## NiGe2 (nickel digermanide) (Pnnm)
PBEsol results
volume: 15.1 Å³/atom

## Ta2IrAl3 (P63/mmc)
PBEsol results
volume: 15.1 Å³/atom